* zirconium titanium tungsten silicide Zr2TiWSi4 in Pm, +0.75% biaxial strain in the (001) plane: DFT (r2SCAN) maximum first-shell bond length around tungsten 2.826 Å, strain perpendicular to the (001) plane -0.713 %
* magnesium cadmium zinc sulfide MgCd2Zn3S6 in P3m1, +2% biaxial strain in the (11-20) plane: hybrid DFT (HSE06) strain perpendicular to the (11-20) plane -1.547 %